Calculated properties

We ran PBEsol+D3(BJ) on NaCdP (space group P63/mmc) (remark: doubtful: it relaxed to a cell whose proportions differ from the given one's by over 8%) and found that its m_h* (harmonic average over directions) is 0.111 m₀, its Voigt–Reuss–Hill shear modulus is 25.20 GPa, its Young's modulus (Voigt–Reuss–Hill average) is 63.02 GPa, its elastic modulus C11 is 135.3 GPa and its elastic modulus C12 is 64.32 GPa. When Rb2LiAgThO4 (space group Cm) is calculated with r2SCAN+D3(BJ) (remark: doubtful), the m_h* (harmonic average over directions) is 3.014 m₀. When NaF3 (space group R-3m) is calculated with r²SCAN (remark: doubtful), the m_h* (harmonic average over directions) is 4.247 m₀. When SrCdSn2O6 (space group R3) is calculated with r²SCAN (remark: doubtful), the m_h* (harmonic average over directions) is 2.167 m₀. We ran optB88-vdW on NaLaScNbO6 (space group R3) and found that its m_h* (harmonic average over directions) is 2.109 m₀. We ran r²SCAN on NaPS2 (space group R3m) and found that its m_h* (harmonic average over directions) is 0.681 m₀. When Lu2VAsO8 (space group I-4m2) is calculated with GGA-PBEsol (remark: doubtful), the m_h* (harmonic average over directions) is 5.599 m₀. We ran vdW-DF-cx on K2NaH2F (space group Cmcm) (remark: doubtful) and found that its m_h* (harmonic average over directions) is 3.073 m₀. We ran MGGAC on ordered Mg0.5Hg0.5SnAsP (space group C2) and found that its m_h* (harmonic average over directions) is 0.250 m₀. We ran r2SCAN+D4+SOC on GaSb4As5 (space group Cm) (remark: doubtful) and found that its m_h* (harmonic average over directions) is 0.742 m₀. We ran HSE on magnesium tantalate (MgTa2O6) (space group C2/m) (remark: doubtful) and found that its m_h* (harmonic average over directions) is 2.465 m₀. When SrYNO (space group P4/mmm) is calculated with AM05, the m_h* (harmonic average over directions) is 0.283 m₀. We ran LDA on KHCl2 (space group R-3m) (remark: doubtful) and found that its m_h* (harmonic average over directions) is 1.735 m₀. When CaGaAlSe4 (space group Cmcm) is calculated with LDA, the m_h* (harmonic average over directions) is 1.052 m₀. When Cu2PbGeCl6 (space group R-3) is calculated with GGA-PBEsol, the m_h* (harmonic average over directions) is 1.583 m₀, the Voigt–Reuss–Hill shear modulus is 8.36 GPa, the Young's modulus (Voigt–Reuss–Hill average) is 23.31 GPa, the ν (Hill average) is 0.394 and the v_L (polycrystal) is 3.398 km s⁻¹. We ran GGA-PBEsol on MgAg2SiS4 (space group Pmn21) and found that its m_h* (harmonic average over directions) is 1.010 m₀, its Voigt–Reuss–Hill shear modulus is 17.25 GPa, its Young's modulus (Voigt–Reuss–Hill average) is 47.46 GPa, its highest phonon frequency at q = 0 for the cell used in the calculation is 520.7 cm-1, its ν (Hill average) is 0.375 and its v_L (polycrystal) is 4.702 km s⁻¹.